Relaxed structures from a DFT study of HCOOH adsorbed on chlorinated monoclinic HfO2(-111), with 2.3 terminal Cl and 6.9 bridging Cl per nm²

They can include metastable forms and reference structures, such as a clean host or a free molecule. Learned potentials proposed many of the starting structures, and made any amorphous part.

A slab (CCl24H2Hf36O62), relaxed in r2SCAN+rVV10 with the first 42 atoms held:
125
Lattice="11.8704 0 0 -4.9449 11.0328 0 0 0 28" pbc="T T F"
Cl 4.511 2.11 5
Cl -1.092 5.788 5.001
Cl 5.171 9.465 5
Cl -0.351 2.509 5.469
Cl 5.913 6.187 5.468
Cl 0.31 9.863 5.469
Cl 7.944 3.608 5.684
Cl 2.34 7.286 5.684
Cl -3.265 10.963 5.684
Cl 7.888 0.628 5.99
Cl 2.283 4.305 5.99
Cl -3.322 7.982 5.99
O 10.39 0.469 7.192
Hf 9.594 2.335 7.177
O 4.785 4.146 7.191
Hf 3.989 6.012 7.177
O -0.821 7.824 7.192
Hf -1.616 9.69 7.177
Hf 3.752 2.41 7.281
Hf -1.853 6.087 7.281
Hf 4.412 9.765 7.281
O 4.139 0.48 7.472
O -1.466 4.158 7.473
O 4.799 7.835 7.473
Hf 6.124 0.074 7.667
Hf 0.519 3.752 7.667
Hf 6.784 7.429 7.666
O 1.78 2.051 7.759
O 8.045 5.729 7.76
O 2.44 9.406 7.759
Hf 0.452 0.42 7.875
Hf 6.717 4.098 7.874
Hf 1.112 7.775 7.874
O 5.896 2.092 8.122
O 0.29 5.77 8.122
O 6.556 9.447 8.122
O -0.585 2.196 8.509
O 5.681 5.873 8.509
O 0.076 9.551 8.509
O 8.383 2.891 8.671
O 2.777 6.569 8.671
O -2.828 10.246 8.671
O 3.761 2.931 9.37
O -1.846 6.594 9.392
O 4.427 10.276 9.386
O 6.62 0.186 9.739
O 7.293 7.541 9.747
O 1.01 3.874 9.752
O 0.224 0.287 9.992
O 6.497 3.973 9.985
O 0.888 7.649 9.981
Hf 5.436 2.03 10.269
Hf -0.163 5.712 10.278
Hf 6.112 9.385 10.28
O 4.184 0.407 10.437
O 4.863 7.768 10.437
O -1.41 4.086 10.46
Hf 6 5.991 10.633
Hf 2.933 7.173 10.65
Hf 0.38 9.669 10.619
Hf -0.288 2.331 10.665
Hf 8.529 3.485 10.68
Hf -2.687 10.83 10.662
O 4.073 5.376 10.835
O -1.543 9.042 10.823
O 9.67 1.687 10.861
Hf 8.421 0.06 10.959
Hf 2.825 3.746 10.955
Hf -2.779 7.405 10.99
O 1.739 1.833 11.275
O 8.03 5.49 11.312
O 2.418 9.186 11.279
O 7.232 1.911 11.478
O 1.647 5.608 11.486
O -3.971 9.248 11.523
O 4.475 2.818 11.858
O -1.106 6.509 11.887
O 5.163 10.193 11.888
O 6.156 6.6 12.641
O 0.548 10.272 12.632
O -0.18 2.874 12.741
O 3.274 7.307 12.733
O -2.37 10.934 12.742
O 8.861 3.567 12.772
O 8.008 0.023 13.115
O 2.385 3.695 13.107
O -3.222 7.33 13.168
Hf 1.537 1.69 13.381
O 6.426 3.757 13.409
Hf 7.823 5.331 13.437
Hf 2.209 9.051 13.401
O 0.208 0.053 13.501
Hf 7.709 2.041 13.525
Hf 2.157 5.725 13.513
O 0.886 7.437 13.463
Hf -3.469 9.361 13.568
O 4.123 5.319 13.805
O -1.483 8.955 13.779
O 9.678 1.631 14.014
Hf 4.48 3.375 13.953
Hf -1.081 7.026 13.982
Hf 5.164 10.736 13.953
O 3.437 1.631 14.116
Hf 4.917 7.15 14.128
Hf -0.711 10.798 14.117
O -2.117 5.276 14.17
O 4.109 9.023 14.167
Hf -1.36 3.422 14.384
Cl 5.946 1.405 15.178
Cl 0.504 5.172 15.199
Cl 6.645 8.855 15.258
Cl 0.561 2.119 15.614
Cl 6.553 5.905 15.604
Cl 0.976 9.501 15.592
Cl 8.182 3.319 15.682
Cl 3.02 6.947 15.813
Cl -2.56 10.527 15.834
Cl 3.899 3.664 16.291
Cl -1.736 7.316 16.304
Cl 4.533 11.004 16.394
O -1.289 3.862 16.656
H 10.024 1.635 17.472
C -1.387 3.478 17.815
O 10.199 2.28 18.215
H -1.235 4.176 18.642

A slab (CCl24H2Hf36O62), relaxed in r2SCAN+rVV10 with the first 42 atoms held:
125
Lattice="11.8704 0 0 -4.9449 11.0328 0 0 0 28" pbc="T T F"
Cl 4.511 2.11 5
Cl -1.092 5.788 5.001
Cl 5.171 9.465 5
Cl -0.351 2.509 5.469
Cl 5.913 6.187 5.468
Cl 0.31 9.863 5.469
Cl 7.944 3.608 5.684
Cl 2.34 7.286 5.684
Cl -3.265 10.963 5.684
Cl 7.888 0.628 5.99
Cl 2.283 4.305 5.99
Cl -3.322 7.982 5.99
O 10.39 0.469 7.192
Hf 9.594 2.335 7.177
O 4.785 4.146 7.191
Hf 3.989 6.012 7.177
O -0.821 7.824 7.192
Hf -1.616 9.69 7.177
Hf 3.752 2.41 7.281
Hf -1.853 6.087 7.281
Hf 4.412 9.765 7.281
O 4.139 0.48 7.472
O -1.466 4.158 7.473
O 4.799 7.835 7.473
Hf 6.124 0.074 7.667
Hf 0.519 3.752 7.667
Hf 6.784 7.429 7.666
O 1.78 2.051 7.759
O 8.045 5.729 7.76
O 2.44 9.406 7.759
Hf 0.452 0.42 7.875
Hf 6.717 4.098 7.874
Hf 1.112 7.775 7.874
O 5.896 2.092 8.122
O 0.29 5.77 8.122
O 6.556 9.447 8.122
O -0.585 2.196 8.509
O 5.681 5.873 8.509
O 0.076 9.551 8.509
O 8.383 2.891 8.671
O 2.777 6.569 8.671
O -2.828 10.246 8.671
O 3.761 2.921 9.389
O -1.846 6.6 9.387
O 4.42 10.276 9.386
O 6.624 0.191 9.747
O 1.02 3.867 9.747
O 7.282 7.545 9.747
O 0.229 0.29 9.985
O 6.494 3.966 9.985
O 0.889 7.644 9.986
Hf 5.442 2.03 10.28
Hf -0.168 5.712 10.284
Hf 6.099 9.387 10.282
O 4.193 0.41 10.447
O -1.412 4.087 10.449
O 4.85 7.763 10.45
Hf -0.274 2.314 10.624
Hf 5.992 5.992 10.622
Hf 0.385 9.673 10.628
Hf 8.529 3.479 10.665
Hf 2.921 7.155 10.668
Hf -2.682 10.834 10.668
O 9.672 1.692 10.829
O 4.066 5.365 10.832
O -1.538 9.047 10.831
Hf 8.43 0.061 10.979
Hf 2.818 3.738 10.977
Hf -2.781 7.418 10.98
O 1.755 1.82 11.295
O 8.02 5.5 11.293
O 2.411 9.176 11.296
O 7.239 1.911 11.512
O 1.632 5.583 11.517
O -3.97 9.266 11.51
O 4.495 2.833 11.888
O -1.109 6.521 11.883
O 5.155 10.196 11.879
O -0.119 2.907 12.643
O 6.142 6.583 12.641
O 8.851 3.591 12.748
O 0.527 10.266 12.652
O 3.24 7.257 12.75
O -2.357 10.947 12.753
O 7.978 0.004 13.141
O 2.376 3.674 13.142
O -3.232 7.359 13.143
Hf 1.548 1.672 13.414
Hf 7.816 5.359 13.41
Hf 2.203 9.035 13.414
O 0.202 0.061 13.494
O 6.475 3.744 13.487
O 0.868 7.409 13.505
Hf 7.735 2.025 13.564
Hf 2.128 5.697 13.57
Hf -3.478 9.382 13.566
O 9.719 1.625 13.807
O 4.112 5.292 13.822
O -1.492 8.981 13.818
Hf 4.506 3.358 13.963
Hf -1.103 7.051 13.993
Hf 5.157 10.725 13.987
Hf -1.353 3.446 14.135
O -2.14 5.311 14.118
Hf 4.91 7.121 14.134
O 4.121 8.984 14.107
O 3.456 1.628 14.152
Hf -0.689 10.797 14.172
Cl 5.993 1.493 15.248
Cl 6.637 8.81 15.25
Cl 0.384 5.143 15.266
Cl 0.312 2.167 15.609
Cl 6.577 5.838 15.605
Cl 1.006 9.536 15.596
Cl 8.594 3.262 15.808
Cl 2.985 6.943 15.81
Cl -2.685 10.595 15.779
Cl 3.764 3.702 16.295
Cl -1.802 7.347 16.295
Cl 4.457 11.019 16.285
O 4.619 0.335 17.696
H 3.151 2.15 17.753
C 3.822 0.591 18.564
O 2.974 1.611 18.555
H -1.249 11.028 19.479

A slab (CCl24H2Hf36O62), relaxed in r2SCAN+rVV10 with the first 42 atoms held:
125
Lattice="11.8704 0 0 -4.9449 11.0328 0 0 0 28" pbc="T T F"
Cl 4.511 2.11 5
Cl -1.092 5.788 5.001
Cl 5.171 9.465 5
Cl -0.351 2.509 5.469
Cl 5.913 6.187 5.468
Cl 0.31 9.863 5.469
Cl 7.944 3.608 5.684
Cl 2.34 7.286 5.684
Cl -3.265 10.963 5.684
Cl 7.888 0.628 5.99
Cl 2.283 4.305 5.99
Cl -3.322 7.982 5.99
O 10.39 0.469 7.192
Hf 9.594 2.335 7.177
O 4.785 4.146 7.191
Hf 3.989 6.012 7.177
O -0.821 7.824 7.192
Hf -1.616 9.69 7.177
Hf 3.752 2.41 7.281
Hf -1.853 6.087 7.281
Hf 4.412 9.765 7.281
O 4.139 0.48 7.472
O -1.466 4.158 7.473
O 4.799 7.835 7.473
Hf 6.124 0.074 7.667
Hf 0.519 3.752 7.667
Hf 6.784 7.429 7.666
O 1.78 2.051 7.759
O 8.045 5.729 7.76
O 2.44 9.406 7.759
Hf 0.452 0.42 7.875
Hf 6.717 4.098 7.874
Hf 1.112 7.775 7.874
O 5.896 2.092 8.122
O 0.29 5.77 8.122
O 6.556 9.447 8.122
O -0.585 2.196 8.509
O 5.681 5.873 8.509
O 0.076 9.551 8.509
O 8.383 2.891 8.671
O 2.777 6.569 8.671
O -2.828 10.246 8.671
O 3.762 2.928 9.371
O -1.844 6.595 9.392
O 4.424 10.278 9.385
O 6.618 0.186 9.741
O 7.293 7.541 9.746
O 1.012 3.874 9.75
O 0.226 0.289 9.992
O 6.496 3.972 9.985
O 0.888 7.648 9.981
Hf 5.439 2.028 10.269
Hf -0.158 5.709 10.272
Hf 6.104 9.392 10.285
O 4.184 0.406 10.44
O 4.862 7.766 10.436
O -1.409 4.089 10.459
Hf 5.999 5.99 10.631
Hf 0.381 9.669 10.621
Hf -0.288 2.332 10.668
Hf 8.529 3.486 10.679
Hf 2.933 7.172 10.65
Hf -2.687 10.83 10.662
O 4.073 5.374 10.836
O -1.543 9.039 10.829
O 9.671 1.692 10.856
Hf 8.43 0.06 10.968
Hf 2.827 3.743 10.956
Hf -2.789 7.407 10.98
O 1.74 1.831 11.279
O 8.03 5.493 11.306
O 2.417 9.185 11.281
O 7.236 1.911 11.479
O 1.646 5.606 11.485
O -3.974 9.249 11.522
O 4.477 2.817 11.858
O -1.104 6.507 11.887
O 5.161 10.196 11.887
O 6.16 6.598 12.64
O 0.537 10.26 12.637
O -0.175 2.886 12.741
O 3.275 7.3 12.731
O -2.369 10.925 12.744
O 8.86 3.582 12.77
O 7.998 0.018 13.126
O 2.388 3.696 13.109
O -3.217 7.33 13.158
Hf 1.534 1.688 13.385
O 6.427 3.756 13.41
Hf 7.822 5.329 13.434
Hf 2.215 9.052 13.402
O 0.208 0.052 13.514
Hf 7.711 2.04 13.526
Hf 2.164 5.722 13.511
O 0.885 7.435 13.452
Hf -3.477 9.364 13.564
O 4.128 5.316 13.806
O -1.493 8.946 13.823
Hf -1.078 7.019 13.937
O 9.685 1.641 13.961
Hf 4.481 3.371 13.954
Hf 5.161 10.742 14.002
O 3.437 1.628 14.11
Hf 4.923 7.147 14.127
Hf -0.712 10.796 14.125
O -2.122 5.285 14.189
O 4.118 9.014 14.15
Hf -1.363 3.418 14.391
Cl 5.941 1.406 15.18
Cl 0.499 5.196 15.2
Cl 6.659 8.832 15.263
Cl 0.565 2.14 15.608
Cl 6.557 5.887 15.606
Cl 0.981 9.499 15.595
Cl 8.195 3.292 15.683
Cl 3.022 6.951 15.81
Cl -2.566 10.543 15.843
Cl 3.885 3.663 16.29
Cl -1.736 7.342 16.344
Cl 9.522 0.006 16.363
O -1.315 3.853 16.626
H -1.44 5.885 17.735
C -1.214 4.015 17.832
O -1.291 5.169 18.419
H -1.054 3.181 18.521

A slab (CCl24H2Hf36O62), relaxed in r2SCAN+rVV10 with the first 42 atoms held:
125
Lattice="11.8704 0 0 -4.9449 11.0328 0 0 0 28" pbc="T T F"
Cl 4.511 2.11 5
Cl -1.092 5.788 5.001
Cl 5.171 9.465 5
Cl -0.351 2.509 5.469
Cl 5.913 6.187 5.468
Cl 0.31 9.863 5.469
Cl 7.944 3.608 5.684
Cl 2.34 7.286 5.684
Cl -3.265 10.963 5.684
Cl 7.888 0.628 5.99
Cl 2.283 4.305 5.99
Cl -3.322 7.982 5.99
O 10.39 0.469 7.192
Hf 9.594 2.335 7.177
O 4.785 4.146 7.191
Hf 3.989 6.012 7.177
O -0.821 7.824 7.192
Hf -1.616 9.69 7.177
Hf 3.752 2.41 7.281
Hf -1.853 6.087 7.281
Hf 4.412 9.765 7.281
O 4.139 0.48 7.472
O -1.466 4.158 7.473
O 4.799 7.835 7.473
Hf 6.124 0.074 7.667
Hf 0.519 3.752 7.667
Hf 6.784 7.429 7.666
O 1.78 2.051 7.759
O 8.045 5.729 7.76
O 2.44 9.406 7.759
Hf 0.452 0.42 7.875
Hf 6.717 4.098 7.874
Hf 1.112 7.775 7.874
O 5.896 2.092 8.122
O 0.29 5.77 8.122
O 6.556 9.447 8.122
O -0.585 2.196 8.509
O 5.681 5.873 8.509
O 0.076 9.551 8.509
O 8.383 2.891 8.671
O 2.777 6.569 8.671
O -2.828 10.246 8.671
O 3.76 2.921 9.389
O -1.843 6.598 9.389
O 4.419 10.279 9.384
O 6.622 0.192 9.749
O 1.021 3.867 9.747
O 7.283 7.544 9.745
O 0.23 0.291 9.985
O 6.495 3.967 9.985
O 0.887 7.643 9.987
Hf 5.439 2.033 10.284
Hf -0.162 5.708 10.282
Hf 6.097 9.388 10.28
O 4.191 0.408 10.448
O -1.411 4.088 10.449
O 4.85 7.764 10.448
Hf -0.272 2.315 10.626
Hf 5.991 5.992 10.621
Hf 0.384 9.674 10.629
Hf 8.529 3.48 10.665
Hf 2.921 7.154 10.666
Hf -2.682 10.834 10.67
O 9.673 1.693 10.83
O 4.066 5.368 10.826
O -1.538 9.044 10.837
Hf 8.429 0.064 10.976
Hf 2.826 3.736 10.985
Hf -2.785 7.417 10.975
O 1.756 1.817 11.3
O 8.021 5.5 11.292
O 2.409 9.178 11.29
O 7.241 1.914 11.512
O 1.634 5.581 11.518
O -3.973 9.265 11.506
O 4.496 2.838 11.885
O -1.108 6.515 11.887
O 5.152 10.194 11.878
O -0.122 2.909 12.644
O 6.148 6.589 12.639
O 8.852 3.598 12.75
O 3.239 7.262 12.747
O 0.519 10.258 12.658
O -2.356 10.936 12.754
O 7.976 0.004 13.137
O -3.225 7.361 13.139
O 2.373 3.672 13.15
Hf 1.55 1.672 13.418
Hf 7.812 5.359 13.41
Hf 2.208 9.035 13.403
O 0.198 0.062 13.485
O 6.477 3.744 13.498
O 0.869 7.408 13.499
Hf 7.732 2.028 13.563
Hf 2.132 5.694 13.571
Hf -3.482 9.383 13.561
O 9.715 1.626 13.806
O 4.118 5.296 13.793
O -1.496 8.976 13.856
Hf 4.505 3.363 13.997
Hf -1.1 7.046 13.971
Hf 5.155 10.727 13.983
O 3.465 1.621 14.131
Hf -1.356 3.449 14.137
O -2.15 5.318 14.142
Hf 4.909 7.121 14.13
O 4.118 8.985 14.112
Hf -0.688 10.796 14.183
Cl 6.002 1.473 15.25
Cl 6.636 8.807 15.244
Cl 0.38 5.151 15.262
Cl 0.304 2.176 15.606
Cl 6.578 5.84 15.604
Cl 1.031 9.515 15.593
Cl 8.594 3.253 15.814
Cl 2.997 6.92 15.812
Cl -2.72 10.617 15.766
Cl 3.781 3.674 16.281
Cl -1.784 7.347 16.327
Cl 4.467 11.016 16.288
O 4.559 0.296 17.578
H -1.223 9.099 17.792
C -0.641 10.731 18.594
O -1.105 9.491 18.681
H 4.429 0.122 19.599
